DFT results

According to LDA, the dhcp Co(0001) surface (13.9 Å film) (remark: doubtful: it includes the strain energy of another functional's geometry) has a surface energy of 2.68 J/m2. As measured, Co (Fm-3m) has a mean surface energy of 2.282 J/m² (high temperature, near melting point).

At the PBE level, TiRuO$_4$ (P-42$_1$m) shows a lattice constant a of 4.665 Å and a lattice constant c of 5.879 Å.

At the PBE level, a free-standing 2D crystal of Sn$_2$RhVTe$_6$ shows a mean distance to the nearest neighbour of 2.743 Å, a height between the outermost atoms of 3.450 Å, a lattice constant a of 7.051 Å and a mean distance from Sn to its 4 nearest neighbours of 2.820 Å.

According to LDA, the HgS(10-10) surface (P6$_3$mc) (10.8 Å film) (remark: doubtful: it includes the strain energy of another functional's geometry) has a surface energy of 0.58 J/m2.